{"formula": "GdMg6Pt3", "sg": "P63/m", "xc": "r2SCAN meta-GGA", "heat of formation [eV/atom]": -0.73}
{"formula": "Rb3Mn2OsH9", "sg": "R-3m", "xc": "r²SCAN+rVV10", "heat of formation [eV/atom]": -0.24}
{"formula": "lithium scandium palladium arsenide Li2ScPd2As2", "sg": "R-3m, #166", "xc": "r2SCAN meta-GGA", "heat of formation [eV/atom]": -0.86}
{"formula": "SrAu2Ge2", "sg": "I4/mmm", "xc": "r2SCAN meta-GGA", "heat of formation [eV/atom]": -0.45}
{"formula": "Gd2S3-type Sc2O3", "sg": "Pnma", "experiment": "Sc2O3 (Ia-3): formation enthalpy = -455.4 kcal/mol (298 K)", "xc": "DFT (PBE)", "heat of formation [eV/atom]": -3.37}
{"formula": "TaNbRe2 intermetallic", "sg": "Fm-3m, #225", "case": "treated as non-magnetic", "xc": "r2SCAN meta-GGA", "heat of formation [eV/atom]": -0.43}
{"formula": "tungsten telluride WTe2", "sg": "Pa-3, #205", "experiment": "WTe2 (Pmn21): formation enthalpy = -38 kJ/mol (single crystal, 298.15 K, fluorine combustion calorimetry)", "xc": "r²SCAN+rVV10", "heat of formation [eV/atom]": 0.26}
{"formula": "potassium aluminum sulfide KAlS2", "sg": "C2/c, #15", "xc": "HSEsol", "heat of formation [eV/atom]": -1.42}